DFT results

r2SCAN, from the optical spectrum run on tetragonal lutetium cobalt carbide (LuCoC) [P4_2/mmc] finished: plasma frequency of the conduction electrons = 2.62 eV
r2SCAN, from the optical spectrum run on orthorhombic calcium iridium antimonide (CaIrSb) [Pnma] finished: plasma frequency of the conduction electrons = 3.75 eV
r2SCAN, from the optical spectrum run on orthorhombic intermetallic Ca2Cu2Ga [Immm] finished: plasma frequency of the conduction electrons = 4.46 eV
r2SCAN+rVV10, from the optical spectrum run on trigonal silver gold telluride (AgAuTe2) [P-3m1] finished: plasma frequency of the conduction electrons = 5.93 eV